Computed values

LDA run on rutile TiO2 with 1 La for Ti and 1 V for Ti in 16 formula units, lowest arrangement found, stress-free, space group P1, the ideal rutile cell's axes a ≤ b (remark: not checked against measurements; the rutile cell is partly reconstructed; the rutile cell can't hold a distortion that may lower it; the cell is polar, so this may be a frozen ferroelectric's response; undoped rutile TiO2 comes out much too soft; includes local shifts around the defects) finished: P_ionic from formal oxidation states = 6.4 μC/cm²